## CsLu(O₂)₂ (#88)
r²SCANh results
theoretical energy band gap: 4.73 eV

## ZrWCo (#74), (110) face
r²SCAN results
surface energy γ: 2.65 J/m²

## Na₂CuAsSe₂S₂ (#5)
r²SCAN results
theoretical energy band gap: 1.20 eV

## PdBe₅ (#216)
r²SCAN results
G: 142 GPa
elastic modulus (E): 325 GPa

## MgGa₂GeN₄ (#36), (130) face
r²SCAN results
surface energy γ: 1.78 J/m²

## GdMnNi3Cu (R3m)
r²SCAN results
formation energy per atom: -0.25 eV per atom

## Nb₃V₃Si₂ (#155)
r²SCAN results
maximum magnetic moment on an individual atom: 0.50 μ_B
μ_0M: 0.20 T
absolute spin polarisation at the Fermi level: 55 %
E(lowest non-FM order) − E(FM): 16.5 meV per magnetic atom

## GeAsPo₃ (#11)
r²SCAN results
G: 10 GPa
elastic modulus (E): 25 GPa

## Sr₆YAl(BO₃)₆ (#148)
r²SCAN results
m_h* along the lightest direction: 13.93 m₀
hole effective mass in the heaviest direction: 21.52 m₀
density of states effective mass of holes m_dh: 20.00 m₀
energy separation between the highest and second-highest valence bands at the VBM k-point: 0.11 eV
smallest separation ΔE_min to the next band for near-edge hole states: 0.00 eV
abs(E_v↑ − E_v↓): 0.00 eV

## ordered GeSiI₀.₅Br₀.₅ (#156)
HSE06 results
theoretical energy band gap: 1.26 eV

## SrRh₂B₃ (#139)
PBEsol results
mean atomic volume: 13.2 A^3/atom

## LiMg₆ScO₈ (#225)
r²SCAN+rVV10 results
mean atomic volume: 9.4 A^3/atom

## Ba₄Bi₂Te (#122), temperature: 600, bands: hse06, carriers: electrons, doping: 19
r²SCAN's bands fitted to HSE06's (with spin-orbit coupling) results
HSE06+SOC band gap of the bands used: 0.95 eV

## PtSnS (#146), temperature: 300
r²SCAN results
κ_ph ∥ c (300 K, BTE, r2SCAN): 7.33 W/mK

## YGeTaO6 (P312)
r²SCAN results
G: 79 GPa
elastic modulus (E): 205 GPa

## PdGeS3 (C2/m)
the Bethe-Salpeter equation (on r²SCAN's bands) results
E_b^BSE (lowest singlet exciton): 0.282 eV
splitting between the lowest singlet and the first non-dark singlet: 196 meV

## PtSiS (#61)
HSE06 results
phonon thermal conductivity in the direction of highest conductivity at 300 K from HSE06 Boltzmann transport calculations: 44.19 W/mK

## MgW₆O₁₂ (#146), temperature: 300, grain: 50
Boltzmann equation in PET-MAD, on a structure that the potential relaxed and DFT didn't results
off-diagonal share of the lattice thermal conductivity at 300 K in an MLIP-based BTE calculation: 1.54 %
fraction of the scattering of heat-carrying phonons arising from four-phonon (4ph) processes at 300 K in a Boltzmann transport calculation with a machine learning interatomic potential (MLIP): 3.5 %
phonon mean free path at 50% cumulative lattice thermal conductivity at 300 K (BTE, machine-learning potential): 140.9 nm
lattice thermal conductivity κ_a at 300 K (Boltzmann transport, ML potential): 7.37 W/mK
b-axis lattice thermal conductivity at 300 K (machine-learned interatomic potential, phonon BTE): 7.37 W/mK
lattice thermal conductivity along [001] at 300 K obtained by solving the BTE with MLIP force constants: 15.10 W/mK

## RbBiInCl₆ (#216)
r²SCAN, from the Fermi surface results
directionally averaged Drude plasma energy: 2.58 eV

## TlI₂ (#14)
r²SCAN+rVV10 results
density ρ: 6.01 g/cm³
decomposition energy ΔE_d (compound minus competing phases): 51 meV atom⁻¹
E_coh: 2.17 eV per atom

## Na₂Cd₃SnO₆ (#70), (113) face
r²SCAN results
surface energy γ: 0.82 J/m²

## Rb₃Cu₅Se₅ (#20), (130) face
r²SCAN+rVV10 results
remark: perhaps lowered by a distortion
surface energy γ: 0.32 J/m²

## YBe3O3F3 (R3)
r²SCAN results
magnetic moment: 0.00 Bohr magnetons per atom

## MgAgP (#216), carriers: electrons
HSE06 results
minimum direct CB1–CB2 splitting near the CBM (HSE06, up to 5 eV): 2.92 eV